- AgCuIn2 in No. 38: DFT-PBEsol (remark: without LO-TO splitting) highest phonon wavenumber at q = 0 (without LO–TO splitting) 177 1/cm
- KIBr2 in No. 194: DFT (r2SCAN) ε(0) 6
- NbCu3 in No. 221: DFT-PBEsol (remark: without LO-TO splitting) highest phonon wavenumber at q = 0 (without LO–TO splitting) 197 1/cm
- CsBe4P2As in No. 123: mTASK hole effective mass mh* harmonically averaged over directions 0.371 m₀
- rock-salt scandium monoselenide: DFT (LDA) (remark: without LO-TO splitting) highest phonon wavenumber at q = 0 (without LO–TO splitting) 257 1/cm
- AgAu3Br3I in No. 8: hybrid DFT (HSE06) (remark: without LO-TO splitting) highest phonon wavenumber at q = 0 (without LO–TO splitting) 231 1/cm
- Cd4Zn3S5Te2 in R3m, -0.5% biaxial strain in the (0001) plane: Stillinger-Weber (force field) elastic strain energy 0.611 meV/atom, mean in-plane stress σ∥ (positive = tensile) -0.796 GPa
- Co2SbAsS2 in No. 4, +2% uniaxial strain parallel to [001]: DFT (LDA) computed direct gap Eg,dir 0.634 eV